## Ga2MoO6 (P42/mnm)
HSE06 results
net moment: 0.00 μB/atom